DFT results

crystal & space group & case & functional & remark & result \\
\hline
CaZnAsH & R-3m & - & DFT-HSE06 & - & calculated minimum direct band gap 2.668 eV \\
hexagonal CoGeTi & No. 186 & - & WC & - & calculated E_gap 0.00 eV \\
rhombohedral NbPtSnTe6 & No. 146 & - & rVV10 & doubtful & electronic density of states near the Fermi level (within about 0.2 eV) 0.532 states/eV per atom \\
trigonal CoPt2Si4Ti2 & No. 164 & - & DFT-HSE06 & - & C33 208.8 GPa; C44 31.74 GPa; ν_H 0.391; polycrystalline longitudinal sound velocity 5.402 km/s; transverse elastic wave velocity in the polycrystal 2.285 km/s; Debye temperature from elastic constants 309.1 K \\
orthorhombic Co3Ni3PtRu & No. 69 & - & MACE-MPA-0 (machine-learned potential) & - & bulk modulus 214 GPa \\
tetragonal FeO4Rh & No. 109 & - & DFT-r2SCAN & - & net spin moment 0.14 μB per atom \\
tetragonal As2GeMg & No. 122 & - & SevenNet-l3i5+D3(BJ) (machine-learned potential) & - & average volume per atom 24.7 Å3/atom \\
InNbP2O8 & C2/m & - & HSE06+BSE & - & median ħω of optical transitions 5.952 eV \\
orthorhombic Al2O5Si & No. 58 & external pressure of 8 GPa & DFT-r2SCAN & - & CBM effective mass 0.48 m0 \\
cubic AgV3 & No. 221 & - & PET-OMat-S (machine-learned potential) & - & average volume per atom 14.5 Å3/atom \\
tetragonal Ag4InSb2Sn & No. 115 & - & PET-MAD-S 1.6 (machine-learned potential) & - & C11 57.45 GPa; C12 50.61 GPa; C13 39.06 GPa; C33 53.91 GPa; C44 7.94 GPa \\
tetragonal CoFe6NiPt2 & No. 99 & external pressure of 2.5 GPa & DFT-PBEsol & - & average volume per atom 11.9 Å3/atom \\
tetragonal BCu2InS4 & No. 82 & - & DFT-PBEsol & - & E_f -0.44 eV/atom \\
trigonal Co3Ni2Pt & No. 156 & - & MACE-MPA-0 (machine-learned potential) & - & wavenumber of the lowest-lying optical phonon at the Brillouin zone centre (negative if imaginary) 61.04 cm-1 \\
orthorhombic Al2As3In4N3 & No. 38 & - & HSE12s+SOC & - & calculated E_gap 0.00 eV \\
tetragonal O5Sc2Sr2 & No. 123 & - & DFT-r2SCAN & - & E_f -3.44 eV/atom \\